Calculated properties

According to MACE-MPA-0 (machine-learned potential), Ag2LiScF6 in Fm-3m (at 6 gigapascals) has an incompressibility of 86 GPa. According to BLYP, Ni2NH in P-4m2 has an atomic volume of 8.9 Å^3/atom. At the PBE level, Ta3VO10 in P-4 (remark: doubtful) shows a harmonic average of the effective mass of holes over crystal directions of 1.717 m0. At the AM05 level, TaWN2 in P-6m2 (-2.25% (10-10) biaxial strain) shows an electronic DOS in a window of about ±0.2 eV centered on the Fermi energy of 0.402 states/eV per atom and a Fermi-surface average of vF of 5.667 10⁵ m/s. According to PBE, TiHf2O6 in C222 has an atomic volume of 22.9 Å^3/atom. At the PBE level, NbN in Fm-3m shows an electronic DOS in a window of about ±0.2 eV centered on the Fermi energy of 0.477 states/eV per atom. At the PBE+U level, TiCrO3 in R32 (+3% (0001) biaxial strain) shows a net spin moment of 0.68 Bohr magnetons per atom. According to revPBE, L21 Ni2CuSn has an electronic DOS in a window of about ±0.2 eV centered on the Fermi energy of 0.539 states/eV per atom and a Fermi-surface average of vF of 6.203 10⁵ m/s. According to PBEsol, Cu3GaO3 in R32 has a volumetric mass density of 6.427 g cm⁻³, a mean NN distance of 1.867 angstrom, an a of 9.872 angstrom, a length of lattice vector c of 2.832 angstrom and an average distance from the Cu site to its 2 nearest neighbors of 1.984 angstrom. According to LDA, Co2FeGa in Fm-3m has an electronic DOS in a window of about ±0.2 eV centered on the Fermi energy of 0.380 states/eV per atom, a Fermi-surface average of vF of 4.732 10⁵ m/s, a spin polarization near the Fermi level of 19.55 % and a highest spin moment of any atom of 2.724 Bohr magnetons. According to PBEsol, SnGe3Si2N8 in Pm (sheared by +2.25% between the [001] and [010] axes) has a calculated minimum direct band gap of 2.184 eV. At the revTPSS level, BiSc2AlO6 in R3 (using the BiFe2AlO6 cell parameters) shows a calculated band gap of 2.42 eV.